Computed values

Interstitial He in Zr2InN (P63/mmc) was studied in r2SCAN meta-GGA, where its binding energy for single-He insertion equals -2.75 eV, its effective volume of one added helium atom equals 5.1 Å³ and its change in total magnetic moment of the cell on adding one He atom equals 0.00 μB.
Within r2SCAN meta-GGA, He at an interstitial site (He_i) in orthorhombic ScO (scandium(II) oxide) (Pmmn) is found to have a binding energy for single-He insertion of -1.10 eV, an effective volume of one added helium atom of 2.7 Å³ and a change in total magnetic moment of the cell on adding one He atom of 0.00 μB.